Calculated properties

Al2B4N5P (space group R3) by evGW0@r2SCAN -> calculated band gap 2.98 eV
Zn6Sb3AsO12 (space group Pc, #7) by GGA-PBEsol -> mean electron mass 2.08 m_e
Hf2RuAu6 (space group C2/m, #12), (001) facet, film 12.4 angstroms in thickness by HSE12s -> density of states within about 0.2 eV of the Fermi level 0.271 states/eV per atom
CaYNi2As2 (space group P63/mmc, #194), neutral Y vacancy (V(Y)), relative to the pure elements, supercell of 36 atoms by mBEEF (remark: doubtful: it includes the strain energy of another functional's geometry) -> defect formation energy 4.99 eV